Simulation summary

crystal	symmetry	case	method	remark	result
zirconium nitride	Fm-3m	Cu randomly substituted for Zr, defect-to-lattice-site ratio 12.0:100, corresponding to 24% of the zirconium positions	r2SCAN on PBEsol geometries	the lattice partly rebuilt itself on relaxing; not fully relaxed	approximate percentage of the projected density of states at EF on Zr atoms 71 %; approximate percentage of the projected density of states at EF on N atoms 19 %; approximate percentage of the projected density of states at EF on Cu atoms 10 %
amorphous Al2O3 film on a β-Ga2O3(-201) substrate	-	O atom (bonded to 3 Al at 1.78 to 1.93 Å; 2.3 Å from the defect's centre; 4.3 Å into the amorphous Al2O3 from the interface) at an O vacancy (charge 0; 2.6 Å into the amorphous Al2O3 from the interface) in a stack	r2SCAN ΔSCF on HSE06 geometries	atoms' shifts narrowly missed their lab check; one small model of the interface; the glass has partly ordered; includes this model's interface dipole	O 1s core-level shift relative to the mean line in defect-free β-Ga2O3 -0.53 eV
sulfur-doped BAs (F-43m) with a dopant concentration of 5.7×10²⁰ atoms/cm³ (1.56% of the arsenic replaced)	-	periodic charge-neutral doping, pristine r2SCAN lattice constants, SOC not included	r2SCAN	not checked against measurements	penetration of the Fermi level into the rigid conduction band of the undoped host filled with as many electrons 0.199 eV; N(EF) of the undoped host with rigid bands filled to the same electron concentration 4.6e+21 per eV per cm³
hydroxylated monoclinic HfO2(-111), with 2.3 terminal OH and 2.3 bridging OH per nm²	-	O atom (in C11H19O2; bonded to C, and to Hf of the surface; accepting an H bond from O; one of 2 alike) of reacted 2,2,6,6-tetramethyl-3,5-heptanedione (enol) (split into C11H19O2 (on Hf) and H (on O)), coverage 0.57 per nm²	r2SCAN+rVV10	other products may be lower	d(O–C) 1.29 Å; O(adsorbate)-Hf(surface) bond distance 2.25 Å; length of the hydrogen bond accepted from oxygen, measured between H and the acceptor 1.68 Å; vertical distance above the highest heavy atom of the adsorbate-free surface 0.4 Å
short-circuited Au(110)/Hf0.5Zr0.5O2(001)/Au(110) capacitor with a polar Pca2_1 film	-	film thickness 8 cation planes, chemically ordered alloy, face-centered cubic gold strained in-plane to match the film, atomically sharp interfaces, single-domain state, P measured from cubic fluorite	PBEsol with a finer k-mesh on r2SCAN+rVV10 geometries	the same calculation in r2SCAN+rVV10 missed its lab check; the electrode is strained by up to 6.0%; an electrode reconstructed; includes any change in the interface's bonding	change in electron Schottky barrier height on polarization reversal (P away from minus toward the electrode) -0.09 eV
interstitial O near the interface of amorphous HfO2 on amorphous InGa3Zn2O8	-	1.0 Å into the amorphous InGa3Zn2O8 from interface 2, bonded to 1 Hf + 1 In + 2 O at charge +2, bonded to 2 Hf + 1 In at charge -2	HISS	one site in one model; a metastable level in HSE06; the glass itself may hold the carrier; the defect moves or rebonds away from this site; the same calculation in HSE06 missed its lab check	ε(0/-1) − E_VBM, a-InGa3Zn2O8 3.46 eV
Si3N4 on the polar faces of GaN	-	Si atom (bonded to 4 N at 1.66 to 1.76 Å; 3.4 Å from the defect's centre; 3.3 Å into the amorphous Si3N4 from the interface at the N face (000-1) of GaN) at an N vacancy (charge -1; 4.0 Å into the amorphous Si3N4 from the interface at the N face (000-1) of GaN) in a stack	HSE06	one small model of the interface; a bond of the stack has broken	IAO partial charge on Si in the ground state 1.46 e
ruthenium aluminide	Pm-3m	Rh diffusing by the vacancy mechanism, Ru-substitutional, in a pair with V_Ru, rich limits at Δμi = 0 or zero vacancy formation energy, whichever is reached first, without other compounds	RPBE on r2SCAN geometries	the same calculation in r2SCAN missed its lab check; diffusion in real samples may be far faster	Ru-rich activation energy for diffusion via equilibrium vacancies 3.66 eV; Al-rich activation energy for diffusion via equilibrium vacancies 2.39 eV
β-Ga2O3	C2/m	Sb on Ga's site, charge +1, spin 1/2, on the Ga site with 6 O at a mean 2.00 Å, about Cs symmetry, nucleus: Ga with 4 O at 1.82 to 1.89 Å, 3.51 Å from the atom with the most spin, mean of 3 alike	HSE06	this charge is never the stable one	CQ(⁶⁹Ga) 21.0 MHz; EFG asymmetry parameter η 0.29; spin-up minus spin-down electron count in the atom's Voronoi cell 0.004 electrons; PAW-sphere s spin population of the atom 0.001 electrons; l = 1 component of the spin population in the atom's PAW sphere 0.001 electrons
Ge_2Si≡Ge• defect near the interface of SiO2 on unstrained Si0.25Ge0.75(001)	-	0.5 Å into the Si0.25Ge0.75 from interface 2, total charge +1, reaction: Ge-H → bare Ge + H in a nearby bond	r2SCAN	one path at one site in one model; more than one step, with one saddle converged; a carrier stays in the bands, so the reacting atoms have another charge; the same calculation in HSE06 missed its lab check	forward barrier height 2.05 eV; ETS − EFS 0.69 eV
lead zirconate	Pbam	Sn substitutional on Pb, at the 4g position with 4 O nearest neighbors at 2.50 Å on average	r2SCAN	-	net atomic charge of Sn from Bader analysis, defect charge state -4 -0.18 e
amorphous In-Ga oxide (In:Ga = 3:1)	-	O atom (bonded to 3 In and 1 Ga; 2.76 Å from the defect) at an O vacancy (charge 0; the missing O was bonded to 2 In and 2 Ga; nearest metals Ga at 1.5 Å, Ga at 1.7 Å, In at 2.5 Å, In at 2.7 Å and In at 3.6 Å)	HSE06 on r2SCAN geometries	such values missed their lab check; a learned potential made the glass	¹⁷O NMR quadrupolar coupling parameter C_Q 1.61 MHz
MgO	Fm-3m	interstitial C, charge +4, no free-carrier scattering, 1e20 defects/cm³	PBEsol (partly with r2SCAN force constants) + T-matrix and Boltzmann transport	the same calculation in r2SCAN missed its lab check on dopants that give free carriers; the defect's scattering is probably a little low	average inverse relaxation time for phonon-defect scattering at 2 THz 14 ns⁻¹; average inverse relaxation time for phonon-defect scattering at 3 THz 59 ns⁻¹; average inverse relaxation time for phonon-defect scattering at 4 THz 340 ns⁻¹; average inverse relaxation time for phonon-defect scattering at 6 THz 250 ns⁻¹; average inverse relaxation time for phonon-defect scattering at 8 THz 310 ns⁻¹; average inverse relaxation time for phonon-defect scattering at 12 THz 380 ns⁻¹
vacuum-separated ZrO2 (010) slab containing 5 cation layers and constructed from the monoclinic structure (space group P21/c)	-	zero adsorbate coverage	r2SCAN on r2SCAN+rVV10 geometries	not checked against measurements	E_surf (mean of both faces) 1.40 J m-2; energy above the bulk monoclinic (P21/c) polymorph 469.0 meV per cation; magnitude of the vacuum potential step across the slab 0.00 eV
(Al, W):HfO2, antipolar orthorhombic Pbca, Al/(all cations) = 12.5%, W/(all cations) = 6.25%	-	fully relaxed Hf26Al4W2O64 supercell, one special quasi-random structure	LDA	not checked against measurements	energy difference from the polar Pca2_1 phase, E − E(Pca2_1) 10.7 meV per formula unit
zinc-blende GaSb	F-43m	Co on Ga's site, charge -1, 3 unpaired electrons, no free-carrier scattering	r2SCAN + T-matrix and Boltzmann transport	this method missed its lab check on dopants that give free carriers; the defect's scattering is probably a little low; leaves out scattering by the defect's spin or reorientation	lattice heat conductivity for 1 × 10¹⁷ defects per cubic centimetre at 300 K 36.2 W/(m K); phonon heat conductivity for 1 × 10¹⁸ defects per cubic centimetre at 300 K 36.1 W/(m K); lattice heat conductivity for 1 × 10¹⁹ defects per cubic centimeter at 300 K 35.3 W/(m K); κL at 300 K with 1 × 10²⁰ defects/cm³ 29.4 W/(m K); phonon heat conductivity for 1 × 10²¹ defects per cubic centimeter at 300 K 15.4 W/(m K)